At the SevenNet-0 (machine-learned potential) level, Sc2BiAlO6 in R3 (+2% uniaxial strain along [0001]) shows an E$_{strained}$ − E$_{unstrained}$ of 2.192 meV atom⁻¹ and a uniaxial stress σ (positive in tension) of 2.886 GPa.
According to DFT (LDA), Pb2ZrTiO6 in Pmm2 has an atomic volume of 13.2 Å³ per atom.